First-principles data

| crystal | space group | method | result |
|---|---|---|---|
| Be2TlRbF6 | Imma | DFT (r2SCAN) | hull distance 48 meV per atom; cohesive energy 4.67 eV per atom; ρ 4.61 g/cm3; ΔEf with SOC -3.077 eV per atom |
| LaCe2O4I | P4/mmm | r²SCAN+U | hull distance 27 meV per atom; ρ 6.11 g/cm3 |